Computed values

According to WC, Ge_Al in Bi2FeAlO6 [R3] (1/4 substitution) has a net spin moment of the cell of 19 μB and a largest spin moment on one atom of 3.632 μB.
At the r2SCAN level, the LiCoF4 (0 1 0) surface [P2_1/c] (thickness t = 9.6 Å) (remark: not the ground state) shows an ionization energy of 8.40 eV.
At the PBE level, the B20 manganese monosilicide (0 0 1) surface (thickness t = 6.8 Å) shows a work function of 4.29 eV.
According to r2SCAN, neutral Ge_Si (next to 2 Ge and 2 Sn) in SnGeSi4 [P2_1] (supercell of 24 atoms) has a mean outward shift of the defect site's first shell of neighbours of 0.034 Å and a largest shift of a host atom of 0.036 Å.
At the PBE+D3(BJ) level, Bi2SSeTe [R3m] shows a lattice constant a of 4.191 Å, a lattice constant c of 28.55 Å, a density of 7.530 g/cm³, a mean distance to the nearest neighbour of 2.896 Å and a mean spacing of the layers of 9.518 Å.
According to PBEsol, neutral V_Ga (site 1 of 2) in Ga2BiSe4 [P4/nnc] (supercell of 28 atoms) (remark: doubtful: the moment doesn't fit the electron count, so bands are partly filled on this k-mesh) has a net spin moment of the cell of 0.772 μB and a largest spin moment on one atom of 0.032 μB.
At the PBE level, neutral C_i in MgCu2-type CaAl2 (24-atom host supercell, Al-rich regime) shows a formation energy of 1.57 eV.
According to PBE, neutral Ag_Bi in AgBiS2 (silver bismuth sulfide) [R-3m] (28-site supercell, all Δμ = 0 relative to the elemental phases) has a formation energy of 1.39 eV.